DFT results

* CuAuCdGeS3Te [P1]: HSE (remark: doubtful: two programs disagree under PBEsol) calculated direct gap Eg,dir 0.956 eV
* arsenic trioxide (As2O3) [P-42_1c]: GGA-PBEsol calculated direct gap Eg,dir 3.074 eV [experimental value: As2O3 (monoclinic, P21/c): band gap 4.0 eV]
* MgCu2HfTe4 [I-42m]: r²SCAN calculated direct gap Eg,dir 1.139 eV
* B4PAsSb2 [Amm2], +1.5% (010) biaxial strain, out-of-plane dimension fixed: DFT-LDA calculated direct gap Eg,dir 0.786 eV
* strontium orthogermanate (Sr2GeO4) [I4/mmm]: HSE calculated direct gap Eg,dir 5.056 eV
* Al2Se2Te [I4_1md]: PBE0 calculated direct gap Eg,dir 4.135 eV
* B3N2P [Imm2]: GFN1-xTB (tight binding) calculated direct gap Eg,dir 3.877 eV
* Mg2STe [P3m1], uniaxial strain ∥ [0001]: -3%, transverse dimensions constant: sX-LDA calculated direct gap Eg,dir 2.124 eV, energy difference ΔE with respect to the unstrained lattice 6.113 meV atom⁻¹, σ_uniaxial (tensile > 0) -2.599 GPa
* cadmium aluminate (CdAl2O4) [P-42m]: HSE calculated direct gap Eg,dir 4.181 eV
* La2S2BrI [Pmm2]: DSH+SOC calculated direct gap Eg,dir 4.813 eV
* CsAcF4 [P4/mmm]: HSEsol calculated direct gap Eg,dir 8.175 eV
* cinnabar-type mercury selenide [P3_221], (11-20) plane strained biaxially by -1.5%: r2SCAN+D3(BJ) calculated direct gap Eg,dir 1.086 eV [experimental value: unstrained HgSe (F-43m): band gap 0.0 eV (zero-gap material)]